First-principles data

Calculations on CaMg2P2 [P-3m1] with r2SCAN+rVV10 yield a volume of 21 Å³/atom.